LAK ΔSCF on r2SCAN geometries predicts that an O atom (bonded to 2 Hf at 2.10 to 2.11 Å and 2 Mo at 2.12 to 2.18 Å; 2.6 Å from the defect's centre; 1.7 Å into the monoclinic HfO2(010) from the electrode's outer plane) at interstitial O (1.5 Å outside the electrode's outer plane) in a stack of monoclinic-phase HfO2(010) capacitor with Mo(110) electrodes and 5.6 excess O atoms per nm² (remark: atoms' shifts narrowly missed their lab check; one small model of the interface; the shift's zero is unsure by a few tenths of an eV) has an O 1s XPS chemical shift relative to the average binding energy 3–5.5 Å from the metal electrode in defect-free monoclinic HfO2(010) of -0.58 eV.
r²SCAN predicts that an As-on-Si substitution next to N in an interstitial position in 4H-SiC (ground-state structure at each charge state q) (remark: not checked against measurements) has an algebraically smallest eigenvalue of Pij, the elastic dipole tensor, in the 0 charge state (positive if the crystal expands) of 5.0 eV, a second-largest principal component of the elastic dipole tensor for charge state 0 (positive if the defect expands the lattice) of 12.9 eV and a P1 in the 0 charge state (elastic dipole principal values ordered P1 ≥ P2 ≥ P3, positive for dilatation of the crystal) of 34.4 eV.
transition-state theory on rev-vdW-DF2//r2SCAN+rVV10 gives the ligand transfer F* + Htfac → tfac* + HF (tfac = trifluoroacetylacetonate), which hands tfac to a top Zn atom (originally bonded to 4 F and 1 O) on fluorinated wurtzite ZnO(10-10), with 11.9 F per nm² (1.34 nm² cell) (remark: r2SCAN+rVV10 missed its lab check on barriers; a higher saddle may lie on the way; the barrier may be largely the molecule's release from another site; the products lie above the transition state; the surface is metastable, as it has a lower form) a log10 of the first-order rate constant in s⁻¹ for reaction of the adsorbed reactant at 150 °C of 7.2, a log10 of the first-order rate constant in s⁻¹ for reaction of the adsorbed reactant at 250 °C of 8.1 and a log10 of the first-order rate constant in s⁻¹ for reaction of the adsorbed reactant at 350 °C of 8.7.
r²SCAN gives an O atom (bonded to 3 Ga at 1.82 to 1.96 Å) in amorphous gallium-zinc oxide (2:1 Ga:Zn) (no defects, quench #3) (remark: such values missed their lab check; a learned potential made the glass) a ¹⁷O quadrupole coupling constant (C_Q) of 3.56 MHz and a ηQ of 0.18.
rev-vdW-DF2 predicts that the reaction Zr(CH3)2(Cp)* → Zr(CH3)(Cp)* + CH3* on Al-terminated D023-ZrAl3(110) has a Zr-C bond length in the transition state (breaking bond) of 3.15 Å, a magnitude of the TS imaginary frequency with the slab atoms held fixed of 109 cm-1, a Bader charge on the adsorbate in the transition state (net) of -0.60 e and a zero-point vibrational energy correction to the forward reaction barrier of -0.02 eV.
r²SCAN gives vacancy-mediated migration of Zr in Al3Ru2 (I4/mmm) (begun from Zr on an Ru site and an Ru vacancy, lowest pair configuration with Zr relocated to an Al site) a Bader charge on Zr in the most stable configuration of 1.50 e, a magnetic moment of Zr in the lowest-energy state of 0 μ_B, a relaxation volume in the lowest-energy state of 10.9 Å³, a nearest zirconium-ruthenium separation in the lowest-energy state of 2.63 Å and a nearest zirconium-aluminum separation in the lowest-energy state of 2.81 Å.
rev-vdW-DF2 gives the band of the Ga-C stretch of CH3 bonded to Ga and Mo (one mode per cell) at the reacting site after the step GaMe3 → GaMe2* + Me* on bare (110)-oriented Mo (A_cell = 1.1 nm²) (remark: not checked against measurements; the product may have lower forms) an IR intensity per cell from the dynamic dipole normal to the surface of 0.6 km/mol.
optB88-vdW//rev-vdW-DF2 gives the hydrogen adatom on the (211) face of rhodium with a pre-existing adlayer of 1.7 2,4-pentanedionate ligands per nm² (1.78 nm² cell, acac: acetylacetonate) (remark: the same calculation in rev-vdW-DF2 missed its lab check on clean surfaces; the clean surface's cell may differ in width) a change in adsorption energy relative to the clean surface (positive = weaker binding) of -0.01 eV.
ωB97M-V//ωB97X-D3(BJ) predicts that the reactant complex of the gas-phase oxidative addition MoHCp(CO)2 + N2H4 → MoH(NH2)2Cp(CO)2 (singlet state) (remark: not checked against measurements) has a relative enthalpy at 298 K (vs. separated reactants) of -142.0 kJ mol⁻¹.
r2SCAN on PBEsol geometries gives a random distribution of Pt on the Co sublattice of CoSi2 (Fm-3m) (Co-site fraction 9%, overall site fraction 2.9/100) a density of states at the Fermi level of 0.28 states/(eV atom).
PBEsol predicts that monoclinic (P21/c) HfO2 with Al on 6.25% of the cation sites and W on 3.12% of the cation sites (stress-free, one quasi-random Hf29Al2WO64 cell) (remark: not checked against measurements) has an energy relative to the polar orthorhombic Pca2_1 phase of -56.1 meV per formula unit.
CCSD(T)//ωB97X-D3(BJ) gives the gas-phase dissociative electron attachment e⁻ + TiCl3(NMe2) → TiCl2(NMe2)⁻ + Cl (remark: not checked against measurements; some of this molecule's thresholds have a large triples correction) a 0 K thermochemical limit for the reaction of 3.23 eV.
ωB97X-D3(BJ) predicts that the transition state of the gas-phase reaction Ru(C2H5)Cp(CO)2 + SiH(OSiH3)3 → RuH(C2H5)(CO)2 + Si(OSiH3)3(cyclo[CHCHCHCHCH]) (singlet path; second reactant: a molecular model of a hydride; surface modeled: silica) has a breaking Ru–C bond length of 2.37 Å, a MBO of the breaking Ru–C bond of 0.94, a breaking Si–H bond length of 1.71 Å, a MBO of the breaking Si–H bond of 0.39, a length of the forming Ru–H bond of 1.70 Å and a MBO(Ru···H) for the bond being formed of 0.47.
HSE06 on r2SCAN geometries gives an In atom (bonded to 6 O at 2.09 to 2.22 Å) in amorphous phase of In-Ga-Zn-O with 1:2:1 cation stoichiometry (no defects, quench #5) (remark: such values missed their lab check, which had only other elements; a learned potential made the glass) a QCC C_Q for In-115 of -131 MHz.
r²SCAN predicts that an O atom (bonded to 2 In and 1 Zn; 3.98 Å from the defect) at interstitial H (charge +1; as a hydroxyl; nearest metals Zn at 2.4 Å, Ga at 2.5 Å, Zn at 2.5 Å, In at 2.9 Å and In at 3.1 Å) in amorphous phase of In-Ga-Zn-O with 3:2:1 cation stoichiometry (remark: not checked against measurements; a learned potential made the glass; without the cell's charged background, about 0.2 eV higher per unit of positive charge; with the core hole its sign may differ) has an O 1s binding energy shift in the initial-state approximation, relative to the O mean in the pristine film of -0.17 eV and an initial-state contribution to the O 1s binding energy shift, referenced to the same atom with no defect present of 0.08 eV.
r2SCAN+rVV10 predicts that a single Ag adatom on Cu(100) under 3% of biaxial tension (remark: this method missed its lab check on metal adatoms) has an Ead, free-atom reference (negative for exothermic adsorption) of -2.878 eV.
G0W0@ωB97X-D3(BJ)//ωB97X-D3(BJ) predicts that gaseous Ru(EtCp)Me(CO)2 (name: dicarbonyl(ethylcyclopentadienyl)(methyl)ruthenium) (remark: not checked against measurements) has an ionization energy of occupied level 13, counted from the highest, degenerate levels grouped of 14.9 eV, an ionization energy of occupied level 14, counted from the highest, degenerate levels grouped of 15.1 eV, an ionization energy of occupied level 15, counted from the highest, degenerate levels grouped of 15.3 eV, an ionization energy of occupied level 16, counted from the highest, degenerate levels grouped of 15.4 eV, an ionization energy of occupied level 17, counted from the highest, degenerate levels grouped of 15.6 eV and an ionization energy of occupied level 18, counted from the highest, degenerate levels grouped of 15.7 eV.
BEEF-vdW on rev-vdW-DF2 geometries gives an ordered monolayer of the carboxylic acid C19H38O2 (R-COOH → RCOO* + H*, R = octadecyl, H* on a surface anion) on bare rutile GeO2(110) (4.2 molecules per nm², 3 per cell) (remark: not checked against measurements; sensitive to the slab's thickness) a reaction energy per molecule relative to the uncoated surface and gas-phase molecules (negative = favorable) of -2.32 eV.
rev-vdW-DF2 on r2SCAN+rVV10 geometries gives the reaction Ti-O + H2S → Ti-SH + H-O of one molecule with one Ti-O bond in glassy TiO2 (lowest among the bonds of this kind examined) (remark: the same calculation in r2SCAN+rVV10 missed its lab check on reaction energies; a learned potential made the glass; the search is unsure in glasses with a metal; the attacked bond doesn't fully break; includes a lasting rearrangement of the glass) a ΔrE relative to the infinitely separated molecule and glass, negative if exoergic of 0.07 eV.
HSE06 on r2SCAN geometries predicts that the recoil ejection of Mo from the surface of MoS2 monolayer with S partially exchanged for F (2.9 × 10¹⁴ cm⁻²) (outward kick perpendicular to the surface on the Mo atom (3 Mo-S plus 3 Mo-F surface bonds, 1.51 Å below the top atom), 1.40 nm² supercell at 0 K) (remark: not checked against measurements) has an energy cost of removing a neutral molybdenum atom with all atomic positions fixed of 8.96 eV.
HSE06 predicts that interstitially incorporated O close to where an amorphous Al2O3 film meets bixbyite-phase In2O3(001) (7.5 Å into the bixbyite In2O3 from interface 1, bonded to 1 In + 2 O at charge +2, bonded to 4 In at charge -2) (remark: one site in one model) has a net spin magnetic moment in charge state +2 of 0.00 μ_B, a nearest-neighbor distance of the O atom, to O, charge state +2 of 1.400 Å and an IAO charge on the oxygen atom (q = +2) of -0.01 e.
DD-RSH-CAM predicts that a Ba-on-Al substitution in Al2MgO4 spinel (Fd-3m) (remark: a lower state may be missing; this method missed its lab check on levels) has a zero-phonon line (ZPL) for electron capture at q = 0 of 6.27 eV, a Franck–Condon relaxation energy on electron trapping by the 0 charge state of 1.39 eV, a mean phonon energy Eph for capture of an electron by the 0 charge state of 69 meV, a lower limit on the Huang–Rhys factor for electron capture by a center of charge 0 of 20.1, a classical ΔEb for nonradiative electron capture at charge 0 of 4.28 eV and a luminescence peak if a centre of charge 0 captures an electron radiatively of 4.88 eV.
r²SCAN gives Cl-doped wurtzite CdSe (P6₃mc) with Cl on 1.39% of the Se sites (2.4×10²⁰ cm⁻³) (neutral dopants in a periodic supercell, lattice constants fixed at the undoped r2SCAN+rVV10 values, without SOC) (remark: the same calculation in HSE06 missed its lab check) a band-filling shift of the absorption edge for as many electrons in the rigid bands of the dopant-free host of 0.905 eV, a rigid-band electron optical effective mass of the undoped host at equal carrier density of 0.260 m_e and a rigid-band unscreened plasma energy of the pristine host at equal electron density of 1.14 eV.
HSE06 predicts that Pt on Ga's site in wurtzite GaN (P63mc) (charge +2, spin 1/2, about Cs symmetry, nucleus: Pt with 4 N at 1.96 to 1.98 Å, part of the defect and with the most spin) (remark: transition-metal guests' couplings missed their lab check; the orbital term is left out, and may be large) has an anisotropic ¹⁹⁵Pt hyperfine coupling constant b (A∥ = a + 2b) of 271 MHz.
ωB97X-D3(BJ) predicts that the reactant complex of the gas-phase abstraction Pt(MeCp)(CH3)3 + F → Pt(MeCp)(CH2)(CH3)2 + HF (in the doublet electronic state) has an entropy minus the summed entropies of the isolated reactants, all at 1 bar and 298 K of -113.6 J/(mol K), a length of the extra platinum-fluorine bond connecting the two reaction partners of 2.04 Å, a Mayer bond order (MBO) of the additional Pt–F bond linking the reactants of 0.50, a net Hirshfeld charge on the first reactant moiety of 0.40 e and a spin density summed over the first reactant's atoms of 0.98.
HSE06 gives an N vacancy with 2 F atoms added near the interface between Si3N4 and the polar faces of Al0.25Ga0.75N (1.2 Å into amorphous Si3N4 from interface 1 (metal-polar Al0.25Ga0.75N(0001)/Si3N4)) (remark: one site in one model; shallow levels aren't counted) a charge state with the lowest formation energy at every Fermi level in the Al0.25Ga0.75N gap of 1 e.
r²SCAN gives a Re-on-Mo substitution in Mo2C (Pbcn) (remark: not checked against measurements) a Re impurity formation energy, referenced to bulk Re and bulk Mo of 0.54 eV.
HSE06 predicts that a C-on-Si substitution next to a vacancy on the N sublattice in beta-Si3N4 (P63/m) (N sublattice position coordinated by 3 Si atoms, mean separation 1.74 Å, total spin magnetization 1 μB (charge state 0), 0 μB (charge state -1), metastable state of the 0 defect) (remark: such values missed their lab check) has an E_rel (q = 0, from the q = -1 geometry) of 1.14 eV, a HR factor, q = 0, starting at the q = -1 geometry of 16, a 1D effective phonon energy ħΩ, charge 0, 0/-1 CCD of 66 meV, an E_rel (q = -1, from the q = 0 geometry) of 1.01 eV, a HR factor, q = -1, starting at the q = 0 geometry of 12 and a 1D effective phonon energy ħΩ, charge -1, 0/-1 CCD of 74 meV.
CCSD(T)//ωB97X-D3(BJ) gives the gas-phase dissociative ionization e⁻ + Pt(MeCp)Me → Pt(MeCp) + CH3⁺ + 2 e⁻ (remark: not checked against measurements; a ground state's spin is unsure) a 0 K thermochemical limit for the reaction of 12.74 eV.
PBEsol on HSE06 geometries predicts that a substitutional S impurity next to N in an interstitial position in diamond cubic Si (charge 0, spin 1/2, about Cs symmetry, nucleus: Si with 1 S at 2.34 Å and 3 Si at 2.34 to 2.36 Å, with the most spin, mean of 2 alike) (remark: the cell is far too small for this state) has a Voronoi spin population of the atom of 0.067 electrons.
r2SCAN + Landauer transport predicts that Zn at the Σ3 (112) symmetric tilt boundary with a [1-10] tilt axis in fcc iridium (taking the place of iridium atoms, 2.76 solute atoms per square nanometre) (remark: this method missed its lab check on pure metals' clean boundaries; may not be converged) has a segregation-induced change in GB specific resistance of 0.207 fΩ m², a specific resistance of 0.782 fΩ m², a mean electron reflection probability of 61.0 % and a Landauer G/A of 0.7801 ×10¹⁵ S/m².
HSE06 on r2SCAN geometries predicts that rutile GeO2 (P42/mnm) with a 4.17% Mo fraction on the Ge sublattice (1.5×10²¹ cm⁻³) (periodic dopants in charge state q = 0, undoped lattice parameters from r2SCAN, w/o SOC) (remark: not checked against measurements; other states lie between the host-like edges) has a calculated doping-induced band gap change between the host-like band edges of 0.209 eV and a calculated doped-supercell band gap (filled to empty bands, sampled k-points) of 1.939 eV.